Simulation summary

monoclinic K₂VO₂(PO₄) (Cc) was studied in DFT-r2SCAN, where its frequency of the most intense infrared-active mode equals 990 cm^-1, its IR intensity of the strongest mode equals 1026 km/mol per formula unit, its summed intensity of all IR-active modes per unit volume equals 29.93 km/mol per Å³, its strength of the most intense infrared absorption line normalised to the summed strength of all lines equals 21 % and its maximum zone-center phonon frequency without the nonanalytic correction equals 1184 cm^-1.